Computed values

We ran r2SCAN ΔSCF on r2SCAN+rVV10 geometries on a C atom (in C2H6N; bonded to 3 H and N; one of 2 alike) of the adsorbed product of the step Hf(NMe2)4 → Hf(NMe2)3* + NMe2* on clean (111) surface of aluminum (adsorbed at a surface density of 0.91 × 10¹⁴ per cm²) (remark: its lab check passed, but had no case like this; the product may have lower forms) and found that its C 1s core-electron binding energy (CEBE) from E$_F$ on a scale anchored to one measured line is 285.62 eV.
When a C atom (bonded to 3 H and C) of intact adsorbed acetic acid on bare Co(0001) (coverage 1.19 per nm²) is calculated with RPBE ΔSCF on r2SCAN+rVV10 geometries (remark: the hole is probably overscreened in this small cell), the C 1s core-electron binding energy (CEBE) from E$_F$ on a scale anchored to one measured line is 286.01 eV.
We ran HSE06 ΔSCF on r2SCAN+rVV10 geometries on a C atom (bonded to 2 H, N and C; one of 4 alike) of gaseous tetrakis(ethylmethylamido)zirconium (Zr(NEtMe)4) (isolated molecule) (remark: its lab check passed, but lacked some of these elements) and found that its E$_B$(C 1s) (E$_{vac}$ = 0, calibrated to one experimental line) is 290.82 eV and its C 1s core-level shift with respect to C bound to 4 H atoms in gaseous CH$_4$ is -0.02 eV.
We ran PBEsol ΔSCF on r2SCAN+rVV10 geometries on a C atom (bonded to 3 H and C) of intact adsorbed EtOH on bare monoclinic HfO2(001) (coverage 0.95 per nm²) (remark: its lab check passed, but had no case like this; the surface is metastable, as it has a lower form; at best metastable, as a reacted form is lower) and found that its C 1s XPS binding energy referred to the vacuum level of the surface before adsorption and calibrated to a single measured peak is 290.94 eV.